Computed values

| crystal | system | functional | remark | log10 of the rate constant of the reaction from the adsorbed state in s⁻¹ (250 °C) |
|---|---|---|---|---|
| clean W(110) | reaction Mo(CO)6 → Mo(CO)5* + CO* at a full inhibitor layer of bis(dimethylamino)dimethylsilane (bound by SiMe2(NMe2)2 → SiC4H12N* + C2H6N*; 1.3 per nm²), less one molecule per cell,, A = 1.48 nm², P = 10 Pa | transition-state theory on rev-vdW-DF2//r2SCAN+rVV10 | not checked against measurements; an unconfirmed saddle; with estimated vibrations | 12.2 |